Compound; Case; Method; Remark; Result
N on O's site in amorphous InGaZnO4 of low density (4.75 g/cm³); Fermi level at the conduction band minimum, against ½N2 and ½O2; DD-PBE0; "a learned potential made the glass; not checked against measurements, and a related check on crystals missed; a single hole may be bound too weakly"; standard deviation over sites of the formation energy (charge 0) 0.24 eV
O vacancy occupied by two H in amorphous Ga-Zn oxide with Ga:Zn = 5:1; Fermi level at the conduction band minimum, against ½O2 and ½H2; HSE06; "a learned potential made the glass; not checked against measurements"; "standard deviation over sites of the formation energy (charge +2) 0.60 eV; standard deviation over sites of the formation energy (charge 0) 0.64 eV"
oxygen vacancy (V_O) in amorphous indium gallium zinc oxide with In:Ga:Zn = 1:3:2; Fermi level at the conduction band minimum, against ½O2; r²SCAN; "a learned potential made the glass; not checked against measurements"; "standard deviation over sites of the formation energy (charge +2) 0.61 eV; standard deviation over sites of the formation energy (charge 0) 0.36 eV"
interstitial O in amorphous In-Zn oxide (In:Zn = 1:1); Fermi level at the conduction band minimum, against ½O2; HISS; "a learned potential made the glass; not checked against measurements, and a related check on crystals missed"; "standard deviation over sites of the formation energy (charge 0) 0.19 eV; standard deviation over sites of the formation energy (charge -2) 0.28 eV"
O vacancy occupied by two H in amorphous In-Zn oxide with In:Zn = 5:1; Fermi level at the conduction band minimum, against ½O2 and ½H2; r²SCAN; "a learned potential made the glass; not checked against measurements"; "standard deviation over sites of the formation energy (charge +2) 0.37 eV; standard deviation over sites of the formation energy (charge 0) 0.46 eV"
H-occupied O vacancy in amorphous In-Ga oxide with In:Ga = 1:2; Fermi level at the conduction band minimum, against ½O2 and ½H2; HSE06; "a learned potential made the glass; not checked against measurements"; standard deviation over sites of the formation energy (charge +1) 0.36 eV
an O vacancy in amorphous In-Ga oxide (In:Ga = 1:5); Fermi level at the conduction band minimum, against ½O2; HISS; "a learned potential made the glass; not checked against measurements"; "standard deviation over sites of the formation energy (charge +2) 0.89 eV; standard deviation over sites of the formation energy (charge 0) 0.39 eV"
interstitial F in amorphous In-Ga-Zn-O with an In:Ga:Zn atomic ratio of 1:3:6; Fermi level at the conduction band minimum, against ½F2; r²SCAN; "a learned potential made the glass; not checked against measurements"; standard deviation over sites of the formation energy (charge -1) 0.30 eV